First-principles data

tetragonal CsF₅Pb₂ (I4/mmm); rev-vdW-DF2; volume: 19.2 Å³/atom
orthorhombic AlB₂GaP₄ (Amm2); DFT (PBEsol) (remark: doubtful); mean electron effective mass: 0.48 m_e
orthorhombic IrNiPtTa (Pmmm); r2SCAN+rVV10; density of states within about 0.2 eV of the Fermi level: 0.250 states/eV per atom; mean Fermi velocity: 4.042 10⁵ m/s
orthorhombic Fe₃Ga₂InNb₃Ni₃ (Imm2); r2SCAN meta-GGA; density: 8.846 g/cm³; mean distance to the nearest neighbour: 2.557 Å; lattice constant a: 4.259 Å; lattice constant b: 12.78 Å; lattice constant c: 6.046 Å; mean distance from Ga to its 8 nearest neighbours: 2.583 Å